First-principles data

ordered Hf0.5Ti0.5WSi2 (space group Pm) was studied in PBEsol, where its density of states within about 0.4 eV of the Fermi level equals 0.562 states/eV per atom.